[a mean-field microkinetic model on rev-vdW-DF2 (worse than guessing on published processes)] thermal ALD of RuAl on Al-terminated RuAl(100) from Ru(dmbd)(CO)3, then Al(CH3)2Cl, then H2, doses: 10 Pa for 2 s then 100 Pa for 10 s then 100 Pa for 10 s, with 5 s purges, dmbd: 2,3-dimethylbutadiene (remark: this model missed its lab check; growth from the precursor alone may be false; the model has no sink for the precursor's carbon, so any that stays limits growth; no growth of RuAl, with solid C favoured; that may be false, as this functional puts deposition too far uphill): net Al loading per cycle at T = 100 °C = 0.00 atoms/nm², net Ru loading per cycle at T = 100 °C = 0.00 atoms/nm²